First-principles data

HSE run on monoclinic HfO2 (space group P2_1/c), Sc–F complex (Sc_Hf–F_O), charge -1, spin 1/2, on the O site with 3 Hf at a mean 2.08 Å, about C1 symmetry, nucleus: Hf with 7 O at 2.04 to 2.24 Å, 3.54 Å from the atom with the most spin (remark: hardly checked against measurements for such a metal; the orbital term is left out, and may be large; the isotropic part lacks core polarization) finished: ¹⁷⁷Hf Fermi contact hyperfine interaction = 11.8 MHz, ¹⁷⁷Hf anisotropic hyperfine parameter b (A∥ = a + 2b) = -0.35 MHz